First-principles data

Task: estimate the HSE06 hybrid DFT result for a (110) slab of NaSbF<sub>6</sub> in No. 225 (2 F termination above NaSbF<sub>2</sub>, from the bulk band edges).
Answer: electron affinity χ 4.02 eV